First-principles data

| Compound | Space group | Functional | Result |
|---|---|---|---|
| triclinic CdZnBe3S5 | No. 1 | r2SCAN+rVV10 | density 3.56 g cm⁻³; decomposition energy ΔEd (compound minus competing phases) 32 meV per atom; crystal binding energy relative to isolated atoms 4.07 eV/atom |
| orthorhombic Mg3Ti2O7 | No. 36 | DFT-r2SCAN | net magnetic moment μ 0.00 μB per atom |